When Mn2ZrS6 (space group P-3m1, no. 164) is calculated with r2SCAN+rVV10 (remark: the magnetic order is undecided), the magnetic moment per atom is 0.67 μB per atom.
When zinc pertechnetate (space group P-3m1, no. 164) is calculated with rev-vdW-DF2, the magnetic moment per atom is 0.00 μB per atom.
When Ta3AlB8 (space group P6/mmm) is calculated with DFT-r2SCAN, the magnetic moment per atom is 0.00 μB per atom.
We ran r2SCAN+rVV10 on Sc2BiSe (space group R-3m, no. 166) and found that its magnetic moment per atom is 0.00 μB per atom.
We ran optB88-vdW on TlCa2Cl5 (space group P21/c, no. 14) and found that its magnetic moment per atom is 0.00 μB per atom.
We ran DFT-r2SCAN on Y6Pt2Al (space group Immm, no. 71) and found that its magnetic moment per atom is 0.00 μB per atom.
We ran r2SCAN+rVV10 on gallium(II) telluride (space group I4/mcm, no. 140) and found that its magnetic moment per atom is 0.00 μB per atom.
We ran DFT-r2SCAN on Nd2Ni5Rh5 (space group Pmmm, no. 47) (remark: 4f moments left out; the magnetic order is undecided) and found that its magnetic moment per atom is 0.00 μB per atom.